Calculated properties

r2SCAN meta-GGA gives an O atom (bonded to 2 In and 1 Ga; 3.02 Å from the defect) at interstitial H (charge -1; as a hydroxyl; nearest metals Ga at 2.4 Å, In at 2.6 Å, Ga at 2.7 Å, Zn at 2.8 Å and In at 3.3 Å) in InGaZnO₄ with an amorphous structure (remark: such values missed their lab check; a learned potential made the glass; it may ionize in a larger cell; metals trap two of the electrons, and in HSE06 such forms are almost never as stable as charge +1) a quadrupole coupling C_Q of ¹⁷O of 6.01 MHz and a field-gradient asymmetry η of 0.31.

LAK on r2SCAN geometries predicts that an O atom (bonded to 3 In and 1 Zn at 1.94 to 2.32 Å) in amorphous In-Ga-Zn oxide (In:Ga:Zn = 2:1:3) (defect-free, quenched sample 1) (remark: such values missed their lab check; a learned potential made the glass; the sign means little, as η is near 1) has a quadrupole coupling C_Q of ¹⁷O of 2.02 MHz.

HSE06 on r2SCAN geometries gives an O atom (bonded to 2 In, 1 Ga and 1 Zn at 1.97 to 2.23 Å) in amorphous In-Ga-Zn oxide (In:Ga:Zn = 4:1:1) (defect-free, quenched sample 4) (remark: such values missed their lab check; a learned potential made the glass) a quadrupole coupling C_Q of ¹⁷O of -2.40 MHz.

LAK on r2SCAN geometries predicts that an O atom (bonded to 2 Ga and 1 Zn; 3.03 Å from the defect) at an O vacancy (charge +2; the missing O was bonded to 2 Ga and 1 Zn; nearest metals Zn at 2.6 Å, Ga at 3.0 Å, Zn at 3.1 Å, Ga at 3.1 Å and In at 3.1 Å) in amorphous mixed oxide of indium, gallium and zinc in the atomic proportions 1:1:4 (remark: such values missed their lab check; a learned potential made the glass; includes a lasting rearrangement of the glass) has a quadrupole coupling C_Q of ¹⁷O of 4.97 MHz.

HSE06 on r2SCAN geometries gives an O atom (bonded to 1 In and 2 Ga; 3.19 Å from the defect) at an O vacancy (charge 0; the missing O was bonded to 1 In and 2 Ga; nearest metals Ga at 1.4 Å, Ga at 1.7 Å, In at 2.3 Å, Ga at 3.5 Å and Zn at 3.6 Å) in amorphous mixed oxide of indium, gallium and zinc in the atomic proportions 2:3:1 (remark: such values missed their lab check; a learned potential made the glass) a quadrupole coupling C_Q of ¹⁷O of 6.22 MHz.

HSE06 on r2SCAN geometries gives an O atom (bonded to 1 In and 2 Zn; to 1 In and 4 Zn without the defect; 2.96 Å from the defect) at an O vacancy (charge +2; the missing O was bonded to 2 In, 1 Ga and 1 Zn; nearest metals In at 2.1 Å, In at 2.3 Å, Ga at 2.4 Å, Zn at 2.9 Å and Ga at 3.3 Å) in amorphous mixed oxide of indium, gallium and zinc in the atomic proportions 3:1:2 (remark: such values missed their lab check; a learned potential made the glass; includes a lasting rearrangement of the glass) a quadrupole coupling C_Q of ¹⁷O of 3.01 MHz.

r2SCAN with semicore states gives an O atom (bonded to 1 In and 2 Ga at 1.86 to 2.15 Å) in amorphous mixed oxide of indium, gallium and zinc in the atomic proportions 1:2:1 (defect-free, melt-quenched sample 4) (remark: such values missed their lab check; a learned potential made the glass) a quadrupole coupling C_Q of ¹⁷O of 4.90 MHz.

HSE06 on r2SCAN geometries predicts that an O atom (bonded to 2 Ga and 1 Zn; 3.44 Å from the defect) at interstitial H (charge +1; as a hydroxyl; nearest metals Zn at 2.3 Å, Zn at 2.3 Å, In at 2.6 Å, Ga at 2.8 Å and In at 3.0 Å) in amorphous mixed oxide of indium, gallium and zinc in the atomic proportions 2:1:1 (remark: such values missed their lab check; a learned potential made the glass) has a quadrupole coupling C_Q of ¹⁷O of 4.20 MHz.

LAK on r2SCAN geometries gives an O atom (bonded to 2 Ga; to 3 Ga without the defect; 3.54 Å from the defect) at interstitial H (charge +1; as a hydroxyl; nearest metals Ga at 2.3 Å, Ga at 2.4 Å, Ga at 2.5 Å, In at 3.1 Å and In at 3.2 Å) in In-Ga-O in the amorphous phase (In:Ga at. ratio 1:5) (remark: such values missed their lab check; a learned potential made the glass) a quadrupole coupling C_Q of ¹⁷O of -4.78 MHz.

LAK on r2SCAN geometries predicts that an O atom (bonded to 1 In, 1 Ga and 2 Zn at 1.94 to 2.18 Å) in amorphous In-Ga-Zn oxide (In:Ga:Zn = 1:1:2) (defect-free, quenched sample 3) (remark: such values missed their lab check; a learned potential made the glass) has a quadrupole coupling C_Q of ¹⁷O of 0.96 MHz.

LAK on r2SCAN geometries predicts that an O atom (bonded to 4 In; 3.59 Å from the defect) at an O vacancy (charge +2; the missing O was bonded to 3 In; nearest metals In at 2.3 Å, In at 2.3 Å, In at 2.5 Å, In at 3.1 Å and In at 3.2 Å) in amorphous In-Ga-Zn oxide (In:Ga:Zn = 10:1:1) (remark: such values missed their lab check; a learned potential made the glass; the sign means little, as η is near 1) has a quadrupole coupling C_Q of ¹⁷O of 1.34 MHz.

r2SCAN meta-GGA predicts that an O atom (bonded to 1 In, 1 Ga and 1 Zn; 2.66 Å from the defect) at interstitial H (charge -1; as a hydroxyl; nearest metals Ga at 2.5 Å, Ga at 2.6 Å, Zn at 2.7 Å, Zn at 2.7 Å and Zn at 3.0 Å) in amorphous In-Ga-Zn oxide (In:Ga:Zn = 2:1:2) (remark: such values missed their lab check; a learned potential made the glass; it may ionize in a larger cell; metals trap two of the electrons, and in HSE06 such forms are almost never as stable as charge +1; includes a lasting rearrangement of the glass) has a quadrupole coupling C_Q of ¹⁷O of 4.48 MHz and a field-gradient asymmetry η of 0.24.

r2SCAN meta-GGA predicts that an O atom (bonded to 4 In; 3.99 Å from the defect) at interstitial H (charge -1; as a hydroxyl; nearest metals In at 2.3 Å, In at 2.7 Å, Zn at 2.8 Å, In at 2.8 Å and Zn at 3.0 Å) in amorphous In-Zn oxide (In:Zn = 1:1) (remark: such values missed their lab check; a learned potential made the glass; it may ionize in a larger cell; metals trap two of the electrons, and in HSE06 such forms are almost never as stable as charge +1; includes a lasting rearrangement of the glass) has a quadrupole coupling C_Q of ¹⁷O of 2.59 MHz and a field-gradient asymmetry η of 0.25.

r2SCAN with semicore states predicts that an O atom (bonded to 3 Ga at 1.82 to 2.03 Å) in amorphous In-Ga oxide (In:Ga = 1:2) (defect-free, quenched sample 1) (remark: such values missed their lab check; a learned potential made the glass) has a quadrupole coupling C_Q of ¹⁷O of 5.21 MHz.

r2SCAN meta-GGA predicts that an O atom (bonded to 2 Ga and 1 Zn; 2.36 Å from the defect) at an O vacancy holding one H (charge -1; as H on metal; the missing O was bonded to 3 Ga; nearest metals Ga at 1.5 Å, Ga at 1.6 Å, Ga at 2.1 Å, Ga at 2.7 Å and Ga at 3.4 Å) in amorphous mixed oxide of indium, gallium and zinc in the atomic proportions 1:4:1 (remark: such values missed their lab check; a learned potential made the glass; metals trap two of the electrons, and in HSE06 such forms are almost never as stable as charge +1) has a quadrupole coupling C_Q of ¹⁷O of 4.95 MHz and a field-gradient asymmetry η of 0.46.

r2SCAN with semicore states gives an O atom (bonded to 1 Ga and 2 Zn at 1.81 to 1.95 Å) (the lower in coupling of 2 such) in Ga-Zn-O in the amorphous phase (Ga:Zn at. ratio 1:2) (defect-free, melt-quenched sample 1) (remark: such values missed their lab check; a learned potential made the glass; the sign means little, as η is near 1) a quadrupole coupling C_Q of ¹⁷O of 4.08 MHz.